MgMnF4 (C2/c) by r2SCAN+U → effective electron mass at 2° to the a* axis 0.53 m₀, effective mass m<sub>n</sub>* for electrons 2° away from the c axis 0.56 m₀, m<sub>e</sub>* along b 0.60 m₀
rhombohedral ordered Na<sub>0.75</sub>Li<sub>0.25</sub>NO<sub>3</sub> (R32, #155) by r²SCAN → d<sub>NN</sub>(N–O) 1.24 Å, d<sub>NN</sub>(Na–O) 2.35 Å, d<sub>NN</sub>(Li–O) 2.39 Å
tetragonal La<sub>2</sub>PdPt<sub>3</sub>Ga<sub>4</sub> (P-4m2, #115) by r²SCAN → number of 5d electrons per lanthanum atom in filled states 2.0, DOS-weighted average of E − E<sub>F</sub> over occupied La 5d states -2.72 eV, number of 4f electrons per lanthanum atom in filled states 0.2, DOS-weighted average of E − E<sub>F</sub> over occupied La 4f states -1.99 eV, number of 4d electrons per palladium atom in filled states 9.3, DOS-weighted average of E − E<sub>F</sub> over occupied Pd 4d states -3.37 eV
monoclinic Ca<sub>4</sub>MnFe<sub>3</sub>O<sub>10</sub> (P2<sub>1</sub>/c, #14) by r2SCAN+U shifted to the HSE06 gap → refractive index (589 nm, 34° from c) 2.09, index of refraction for b-polarized light (589 nm) 2.09, n (λ = 589 nm, E at 54° to a) 2.14
triclinic MgCr<sub>2</sub>(PO<sub>4</sub>)<sub>2</sub> (P-1, #2) by r2SCAN+U → hole mass 25° off [1−10] 36 m₀
tetragonal TaNi<sub>3</sub>Pt<sub>4</sub> (I4/mmm, #139) by r²SCAN → g(E<sub>F</sub>) 0.67 per eV per atom
monoclinic ZrTi<sub>2</sub>NiPd<sub>3</sub>As<sub>4</sub> (Pm, #6) by r²SCAN → intraband plasma frequency 0.94 eV, root-mean-square Fermi velocity 2.04 ×10⁵ m/s, λ × ρ<sub>0</sub> 119 ×10⁻¹⁶ Ω m², ω<sub>p</sub>,min 0.70 eV, maximum Drude plasma frequency 1.06 eV, resistivity–mean free path product along the best axis 90.5 ×10⁻¹⁶ Ω m²
monoclinic KSb<sub>2</sub>O<sub>4</sub>(PO<sub>4</sub>) (C2/c, #15) by r²SCAN → stiffness matrix element C<sub>46</sub> 0.5 GPa
monoclinic RbTlCdSe<sub>2</sub> (C2/m, #12) by r2SCAN+rVV10 → mean net atomic charge of Rb from Bader analysis 0.80 e, mean net atomic charge of Tl from Bader analysis 0.40 e, mean net atomic charge of Cd from Bader analysis 0.76 e, mean net atomic charge of Se from Bader analysis -0.98 e
trigonal K<sub>2</sub>SnF<sub>6</sub> (P-3m1, #164) by r²SCAN → calculated direct band gap with SOC 6.43 eV
Ba2BiZnO6 (Fm-3m) by HSE → max abs(m) in O atomic spheres 0.16 Bohr magnetons
monoclinic BiMnSe<sub>2</sub>I (C2/m, #12) by r2SCAN+rVV10 → pressure coefficient of the band gap dE_g/dP 6.2 meV/GPa, calculated band-gap deformation potential dE_g/d ln V -0.24 eV, calculated volume deformation potential of the minimum direct band gap -1.03 eV, slope of ln(magnetic moment) vs. ln(volume) 0.13, incompressibility K 38.2 GPa
monoclinic Mn<sub>2</sub>Te<sub>3</sub> (C2/m, #12) by HSE → calculated energy band gap 0.00 eV
Mg2WMoO6 (P21/c) by r2SCAN+U → number of 5d electrons per tungsten atom in filled states 3.3, DOS-weighted average of E − E<sub>VBM</sub> over occupied W 5d states -5.21 eV, number of 4d electrons per molybdenum atom in filled states 4.1, DOS-weighted average of E − E<sub>VBM</sub> over occupied Mo 4d states -3.35 eV, number of 2p electrons per oxygen atom in filled states 5.1, DOS-weighted average of E − E<sub>VBM</sub> over occupied O 2p states -4.50 eV
TlCaCrCl6 (No. 163) by r2SCAN+U+rVV10 → E_above_hull 49 meV atom⁻¹, volumetric mass density 3.30 g/cm^3, formation energy per atom including spin-orbit coupling -1.754 eV atom⁻¹
monoclinic SrMoO<sub>4</sub> (C2/m, #12) by r²SCAN → number of 4d electrons per molybdenum atom in filled states 3.4, DOS-weighted average of E − E<sub>VBM</sub> over occupied Mo 4d states -3.20 eV, number of 2p electrons per oxygen atom in filled states 4.9, DOS-weighted average of E − E<sub>VBM</sub> over occupied O 2p states -1.50 eV
monoclinic Nb<sub>2</sub>V<sub>4</sub>Ga<sub>3</sub>N<sub>3</sub> (C2/c, #15) by r²SCAN → net magnetization 0.00 μB per atom
monoclinic Ag<sub>2</sub>PtI<sub>5</sub> (Cm, #8) by r2SCAN+rVV10 → d<sub>NN</sub>(Pt–I) 2.66 Å, d<sub>NN</sub>(Ag–I) 2.88 Å
rhombohedral Ba<sub>4</sub>Nb<sub>2</sub>WO<sub>12</sub> (R3m, #160) by r²SCAN → main component V<sub>zz</sub> of the EFG tensor at W 14.0 ×10²¹ V/m², tungsten electric field gradient (EFG) asymmetry parameter 0.00
monoclinic Al<sub>2</sub>O<sub>3</sub> (C2/c, #15) by r²SCAN → effective electron mass at 7° to the [10−1] direction 0.40 m₀, electron mass transverse to that direction 0.41 m₀
tetragonal Rb<sub>7</sub>Au<sub>3</sub>O<sub>2</sub> (I4/mmm, #139) by r²SCAN → calculated energy band gap 0.45 eV
tetragonal MgCu<sub>6</sub>Ge<sub>2</sub> (P4/mmm, #123) by r²SCAN → N_3d(E<sub>F</sub>) of Cu in states/(eV·Cu atom) 0.10, N_4s(E<sub>F</sub>) of Ge in states/(eV·Ge atom) 0.063, N_4p(E<sub>F</sub>) of Ge in states/(eV·Ge atom) 0.43
rhombohedral BP (R-3m, #166) by r²SCAN → mean atoms-in-molecules (AIM) basin volume for B 6.4 Å3, mean atoms-in-molecules (AIM) basin volume for P 17.1 Å3
triclinic Rb<sub>7</sub>Cu<sub>3</sub>O<sub>8</sub> (P1, #1) by r²SCAN → ΔE(VB1–VB2) 0.02 eV